Computed values

Formula & Space group & System & Theory & Remark & Result & experimental value \\
\hline
trigonal In$_3$Ga$_5$Se$_4$S$_4$ & P3m1 & - & HSE06+D3(BJ) & - & computed widest gap near the Fermi level 1.635 eV; computed gap between filled and empty levels 1.635 eV & - \\
tetragonal SrCo$_2$GeP & I4mm & (1 0 0) face, 3.8 Å thick & r2SCAN & - & computed band gap 0.00 eV & - \\
CaLa2Zn & P4mm & (110) surface, 12.9 Å film & PBEsol & - & density of states within about 0.2 eV of the Fermi level 1.214 states/eV per atom & - \\
tetragonal SrPtGa$_6$ & P4/mmm & neutral Pt-on-Ga antisite (5-fold site), 32-atom supercell, referenced to the pure elements & HSE06 & doubtful: it includes the strain energy of another functional's geometry & defect formation energy -1.42 eV & - \\
rhombohedral NaMnCl$_3$ & R-3 & - & SCAN & doubtful: it includes the strain energy of another functional's geometry & energy of formation -1.79 eV/atom & formation enthalpy = -214.5 kcal/mol (298 K, solution calorimetry) \\
orthorhombic AgC$_4$N$_3$ & Ima2 & Au dopant on an Ag site, substituted fraction x = 1/6 & r2SCAN+D3(BJ) & - & computed widest gap near the Fermi level 3.105 eV; computed gap between filled and empty levels 3.105 eV & - \\
tetragonal Pt$_5$Pd & P4/mmm & (1 1 0) face, 3.9 Å thick & LDA & - & work function 5.94 eV & - \\
RbCuC2 & P4/mmm & (110) surface, 9.5 Å film & PET-OMat-S (machine-learned potential) & - & surface energy 0.12 J/m2 & - \\